Crystal & Case & Functional & Remark & Result \\
\hline
the gas-phase dissociation GeHF3 → GeHF2 + F & - & CCSD(T)//ωB97X-D3(BJ) & not checked against measurements & bond dissociation energy at 0 K 5.59 eV \\
a-In–Ga–Zn–O with cation ratio In:Ga:Zn = 2:2:1 & Ga atom (bonded to 4 O at 1.84 to 1.87 Å) (the higher in coupling of 2 such), defect-free, melt-quenched sample 5 & DFT (r2SCAN) & such values missed their lab check; a learned potential made the glass & quadrupole coupling C_Q of ⁷¹Ga 9.6 MHz; field-gradient asymmetry η 0.64 \\